Simulation summary

Q: What does r²SCAN give for substitutional Ge on the Pt site in PtTe [No. 166] (1/14 substitution) (remark: doubtful: it includes the strain energy of another functional's geometry)?
A: The substitution energy E_sub is 1.3 eV.

Q: What does GGA-PBEsol give for Co substituting for Fe in rhombohedral BiFeO3 [R3c] (1 in 6)?
A: The substitution energy E_sub is 1.1 eV.

Task: estimate the LDA result for substitutional Se on the P site (site 3 of 6) in In3Ga4P6As [No. 44] (1/12 substitution) (remark: doubtful: it includes the strain energy of another functional's geometry).
Answer: substitution energy E_sub 0.5 eV

Task: estimate the rSCAN result for substitutional Sr on the Pb site in beta-PbO2 (1/8 substitution) (remark: doubtful: it includes the strain energy of another functional's geometry).
Answer: substitution energy E_sub 0.1 eV